DFT results

Within DFT-r2SCAN, LaPtZnGe2 (P4/nmm) is found to have a plasma frequency ωp of 4.45 eV, a r.m.s. Fermi speed of 7.11 ×10⁵ m/s, an interconnect figure of merit ρλ of 19.2 ×10⁻¹⁶ Ω m², a ħω_p,min of 2.42 eV, a largest principal plasma frequency of 5.18 eV and a resistivity–mean free path product along the best axis of 14.7 ×10⁻¹⁶ Ω m². Pd4Se (P-421c) was studied in DFT-r2SCAN, where its plasma frequency ωp equals 2.60 eV, its r.m.s. Fermi speed equals 3.05 ×10⁵ m/s, its interconnect figure of merit ρλ equals 23.4 ×10⁻¹⁶ Ω m², its ħω_p,min equals 2.29 eV, its largest principal plasma frequency equals 2.75 eV and its resistivity–mean free path product along the best axis equals 20.6 ×10⁻¹⁶ Ω m². Within DFT-r2SCAN, Nb8Sn2Ge (C2/m) is found to have a plasma frequency ωp of 2.71 eV, a r.m.s. Fermi speed of 2.82 ×10⁵ m/s, an interconnect figure of merit ρλ of 19.9 ×10⁻¹⁶ Ω m², a ħω_p,min of 2.07 eV, a largest principal plasma frequency of 3.01 eV and a resistivity–mean free path product along the best axis of 16.4 ×10⁻¹⁶ Ω m². La12GaSi5 (Immm) was studied in DFT-r2SCAN, where its plasma frequency ωp equals 1.52 eV, its r.m.s. Fermi speed equals 1.85 ×10⁵ m/s, its interconnect figure of merit ρλ equals 43.3 ×10⁻¹⁶ Ω m², its ħω_p,min equals 1.37 eV, its largest principal plasma frequency equals 1.64 eV and its resistivity–mean free path product along the best axis equals 37.7 ×10⁻¹⁶ Ω m². Fe3Co4 (R-3m) was studied in DFT-r2SCAN, where its plasma frequency ωp equals 6.59 eV, its r.m.s. Fermi speed equals 6.35 ×10⁵ m/s, its interconnect figure of merit ρλ equals 9.25 ×10⁻¹⁶ Ω m², its ħω_p,min equals 6.38 eV, its largest principal plasma frequency equals 6.68 eV and its resistivity–mean free path product along the best axis equals 8.85 ×10⁻¹⁶ Ω m². V2MnPd8 (C2/m) was studied in DFT-r2SCAN, where its plasma frequency ωp equals 3.08 eV, its r.m.s. Fermi speed equals 3.01 ×10⁵ m/s, its interconnect figure of merit ρλ equals 18.8 ×10⁻¹⁶ Ω m², its ħω_p,min equals 2.89 eV, its largest principal plasma frequency equals 3.43 eV and its resistivity–mean free path product along the best axis equals 15.9 ×10⁻¹⁶ Ω m². Within DFT-r2SCAN, YScAg2 (P4/mmm) is found to have a plasma frequency ωp of 4.59 eV, a r.m.s. Fermi speed of 5.20 ×10⁵ m/s, an interconnect figure of merit ρλ of 12.7 ×10⁻¹⁶ Ω m², a ħω_p,min of 3.89 eV, a largest principal plasma frequency of 4.90 eV and a resistivity–mean free path product along the best axis of 11.5 ×10⁻¹⁶ Ω m². VFePd6 (P4/mmm) was studied in DFT-r2SCAN, where its plasma frequency ωp equals 3.45 eV, its r.m.s. Fermi speed equals 3.23 ×10⁵ m/s, its interconnect figure of merit ρλ equals 15.5 ×10⁻¹⁶ Ω m², its ħω_p,min equals 2.08 eV, its largest principal plasma frequency equals 3.96 eV and its resistivity–mean free path product along the best axis equals 12.0 ×10⁻¹⁶ Ω m².